DFT (PBEsol) gives Zr₈Ni₃Ge (P422) (keeping the Zr₈Si₃Ge lattice) a density of states within about 0.4 eV of the Fermi energy of 1.288 states/eV per atom. r2SCAN meta-GGA gives Ba₂Ta₂O₇ (Imma) ([001], [010] shear strain component = +3.6%) a wavenumber of the lowest-lying optical phonon at the Brillouin zone centre (negative if imaginary) of -82.33 cm⁻¹, a direction-averaged optical dielectric constant of 4.544 and a directionally averaged long-wavelength refractive index of 2.132. SCAN predicts that MgHf₃C₄ (Pm-3m) has a density of states within about 0.2 eV of the Fermi energy of 0.580 states/eV per atom. PET-MAD-S 1.6 (machine-learned potential) predicts that BaTiF6 (R-3m) has a volume of 14.3 Å3/atom. vdW-DF2 predicts that Sr4LaZn (P4/mmm) has a density of states within about 0.4 eV of the Fermi energy of 1.418 states/eV per atom. r2SCAN meta-GGA predicts that Ca4Fe (Pm-3m) has a wavenumber of the lowest-lying optical phonon at the Brillouin zone centre (negative if imaginary) of 54.08 cm⁻¹. r2SCAN meta-GGA gives VSbO5 (C2/c) a wavenumber of the lowest-lying optical phonon at the Brillouin zone centre (negative if imaginary) of 25.09 cm⁻¹. r2SCAN meta-GGA gives Cs4Li4Te3Se (I4mm) a static dielectric constant of 8.7. WC gives fluorite CaF₂ (under uniaxial strain of +1.5% in the [110] direction, other dimensions fixed) a strain energy per atom of 0.871 meV per atom and a uniaxial stress σ (positive in tension) of 2.002 GPa. r2SCAN meta-GGA predicts that Ca2Pd3Sn2 (R3m) has a ρ_calc of 7.072 g cm⁻³, an average nearest-neighbor distance ⟨d_NN⟩ of 2.846 angstrom, a lattice parameter along the a axis of 4.726 angstrom, a unit-cell edge length c of 23.19 angstrom and a mean first-shell distance ⟨R⟩ for the Ca site of 3.134 angstrom. PET-MAD-S 1.6 (machine-learned potential) gives Mg6S5Se (C2/m) a wavenumber of the lowest-lying optical phonon at the Brillouin zone centre (negative if imaginary) of 135.6 cm⁻¹, a mean κ_lat (T = 300 K) of 5.766 W m⁻¹ K⁻¹ and an average κ_L at 300 K (isotopically pure) of 5.881 W m⁻¹ K⁻¹. PET-OMAD-S+D3(BJ) (machine-learned potential) predicts that In₅Al₂P₄As₃ (R3m) (+0.8% isotropic strain within the (0001) plane) has a volume of 24.6 Å3/atom.